Simulation summary

We ran PBEsol on rescaled r2SCAN geometries on an unsupported (010) film with a thickness of 1.24 nm, made of orthorhombic titanium disilicide (TiSi2) (#70) (with a the shortest axis and c the longest, 18 atomic layers, both faces Si-terminated and cut 0.72 Å above the next Ti layer, with 4.9 N atoms/nm² adsorbed in an ordered layer on the top face) (remark: partly reconstructed from the ideal cut) and found that its electronic density of states D(EF) per atom of the conducting material is 0.383 states/(eV atom).
When solid W(C11H19N2)2(NtBu)O (C11H19N2 has SMILES CC(C)(C)c1cc(C(C)(C)C)[n-]n1) (molecular crystal, space group P-1, 2 formula units per primitive cell, hypothetical packing copied from the Mo analogue) is calculated with PBE0-D4//rev-vdW-DF2 (remark: the same calculation in rev-vdW-DF2 missed its lab check on differences between like compounds), the energy of sublimation in the static-lattice approximation is 135.7 kJ mol⁻¹, the heat of sublimation at 298 K (approximated as static energy − 2RT) is 130.8 kJ mol⁻¹ and the D4 dispersion contribution to the static sublimation energy is 165.7 kJ mol⁻¹.
When cubic CuZn intermetallic (#221) (in tension along [100], other stresses relaxed) is calculated with DFT (PBEsol) (remark: so low a stress is rough, and there may be a later peak), the σ_true (tension, ε = 5%) is 0.52 GPa and the σ_true (tension, ε = 7.5%) is 0.14 GPa.
We ran optB86b-vdW on r2SCAN geometries on Be impurity in cubic niobium (Nb) (#229) (remark: the same calculation in r2SCAN missed its lab check) and found that its equilibrium activation enthalpy of interstitial diffusion, with its most stable site as the zero of energy is 1.77 eV.
We ran LDA on r2SCAN+rVV10 geometries on a shorted capacitor of polar (Pca21) Hf0.5Zr0.5O2 (001) between Ti-ended TiN(111) electrodes (8 cation planes thick, ordered alloy, rock-salt TiN strained to fit the film, abrupt single-domain model, polarization counted from cubic fluorite, with Pt in place of the metal of the electrode's first plane at its top interface, at the bottom electrode) (remark: the same calculation in r2SCAN+rVV10 missed its lab check; an electrode reconstructed; includes any change in the interface's bonding) and found that its change in electron barrier height on polarisation reversal (pointing away from the electrode minus towards it) is 0.49 eV.
When Si on the C site adjacent to a C vacancy in 4H-silicon carbide (on the hexagonal site of C and the quasi-cubic site of C, net spin 0 μB at charge 0 and 1 μB at charge -1) is calculated with hybrid DFT (HSE06), the (0/-) thermodynamic transition level above the valence band edge is 2.75 eV and the (0/-) thermodynamic transition level below the conduction band edge is 0.39 eV.
We ran LAK ΔSCF on r2SCAN geometries on an O atom (neighbours Zn at 1.95 Å (which has 4 O), Zn at 2.04 Å (4 O), In at 2.13 Å (5 O), In at 2.39 Å (3 O); 3.52 Å from the defect) at an O vacancy holding one H (charge -1; as H on metal; the missing O was bonded to 2 In and 2 Zn; nearest metals Zn at 1.9 Å, In at 2.1 Å, Zn at 2.4 Å, In at 2.5 Å and Zn at 2.9 Å) in non-crystalline In-Zn oxide of metal composition In:Zn = 1:2 (remark: not checked against measurements; a learned potential made the glass; it may ionize in a larger cell; metals trap two of the electrons, and in HSE06 such forms are almost never as stable as charge +1; includes a lasting rearrangement of the glass; without the cell's charged background, about 0.2 eV higher per unit of positive charge) and found that its oxygen 1s core-level binding energy minus its mean value in the film without defects is -0.21 eV.
When gaseous NiCl2(SMe2) (name: dichloro(dimethyl sulfide)nickel) is calculated with binary-encounter-Bethe (BEB) theory on G0W0 levels//ωB97X-D3(BJ) (remark: not checked against measurements), the total electron-impact ionization cross section Q_ion(70 eV) is 19.1 Å², the total electron-impact ionization cross section Q_ion(100 eV) is 18.8 Å², the total electron-impact ionization cross section Q_ion(200 eV) is 15.4 Å², the total electron-impact ionization cross section Q_ion(500 eV) is 9.42 Å² and the total electron-impact ionization cross section Q_ion(1000 eV) is 5.83 Å².
When a substitutional N impurity at the O site in monoclinic zirconia (#14) (on the O site with 3 Zr neighbours at a mean 2.09 Å, net spin 0 μB at charge +1 and 1 μB at charge 0) is calculated with DFT (r2SCAN) (remark: one charge is never the lowest (negative U); a lower electronic state was found; one vibration describes it poorly; the host also self-traps holes; such barriers missed their lab check, and real ones can be far lower), the classical barrier for hole capture at charge state 0 (configuration-coordinate diagram) is 0.38 eV.
When gaseous Hf(SiMe3)Cl3 (name: trichloro(trimethylsilyl)hafnium) is calculated with binary-encounter-Bethe (BEB) theory on G0W0 levels//ωB97X-D3(BJ) (remark: not checked against measurements), the electron-impact ionization rate constant (Maxwellian EEDF, Te = 2 eV) is 7.1e-16 m³/s, the electron-impact ionization rate constant (Maxwellian EEDF, Te = 3 eV) is 5.9e-15 m³/s, the electron-impact ionization rate constant (Maxwellian EEDF, Te = 5 eV) is 3.9e-14 m³/s and the electron-impact ionization rate constant (Maxwellian EEDF, Te = 10 eV) is 2e-13 m³/s.
When a single Rh adatom on Zr(0001) is calculated with RPBE (remark: the same calculation in r2SCAN+rVV10 missed its lab check on barriers; the adatom is metastable, as it's lower once it enters or rearranges the surface; the program warned about an electronic state; the slab's magnetism may be an artefact), the activation energy for adatom hopping along the easiest direction is 0.351 eV.
We ran r2SCAN+rVV10 on the In adatom defect in free-standing monolayer GaSe (remark: such values missed their lab check) and found that its (+/0) thermodynamic transition level above the valence band edge is 1.95 eV, its (+/0) thermodynamic transition level below the conduction band edge is 0.64 eV, its CTL (+1/0) w.r.t. vacuum is -4.13 eV, its (0/-) thermodynamic transition level above the valence band edge is 2.10 eV, its (0/-) thermodynamic transition level below the conduction band edge is 0.49 eV and its CTL (0/-1) w.r.t. vacuum is -3.99 eV.
When a substitutional Mn impurity at the Ga site adjacent to the Li interstitial in hexagonal gallium nitride (charge +1, spin 2, about C1 symmetry, nucleus: Mn with 4 N at 1.91 to 2.13 Å and 1 Li at 2.35 Å, part of the defect and with the most spin) is calculated with r2SCAN on HSE06 geometries (remark: transition-metal guests' couplings missed their lab check; the orbital term is left out, and may be large), the A_iso(⁵⁵Mn) is -53.7 MHz and the axial hyperfine constant b(⁵⁵Mn) (A∥ = A_iso + 2b) is 18.5 MHz.
We ran r2SCAN+rVV10 on rescaled r2SCAN geometries on S trapped at a vacancy of W in WSi2 (I4/mmm) (remark: not checked against measurements) and found that its base-10 logarithm of the number of vacancies per host atom needed to bind half of the sulfur atoms at 100 °C is -71.6, its base-10 logarithm of the number of vacancies per host atom needed to bind half of the sulfur atoms at 400 °C is -40.1 and its base-10 logarithm of the number of vacancies per host atom needed to bind half of the sulfur atoms at 800 °C is -25.5.
When an O atom (bonded to 3 Ga; 4.00 Å from the defect) at an O vacancy (charge 0; the missing O was bonded to 1 In and 2 Ga; nearest metals Ga at 1.6 Å, Ga at 2.1 Å, In at 2.2 Å, Ga at 3.0 Å and Ga at 3.3 Å) in non-crystalline In-Ga oxide of metal composition In:Ga = 1:5 is calculated with DFT (r2SCAN) (remark: such values missed their lab check; a learned potential made the glass), the ¹⁷O quadrupole coupling C_Q (eQV_zz/h) is 6.18 MHz and the quadrupolar asymmetry parameter ηQ is 0.10.
We ran r2SCAN with a full core hole on an O atom (of a hydroxyl; neighbours Ga at 1.87 Å (which has 4 O), Ga at 1.98 Å (5 O); H at 0.983 Å; 0.98 Å from the defect) at interstitial H (charge +1; as a hydroxyl; nearest metals Ga at 2.4 Å, Ga at 2.5 Å, Ga at 2.8 Å, Ga at 3.0 Å and Ga at 3.1 Å) in am-Ga2O3 (1 eV broadening, energy scale calibrated to ZnO's measured peak) (remark: not checked against measurements; a learned potential made the glass; includes a lasting rearrangement of the glass) and found that its maximum cross-section σ_max of the 1st of 3 O K-edge absorption peaks is 1.32 Mb, its absolute height of the 2nd of 3 peaks in the oxygen K-edge absorption spectrum is 1.30 Mb and its maximum cross-section of the 3rd of 3 peaks in the O K-edge absorption spectrum is 0.49 Mb.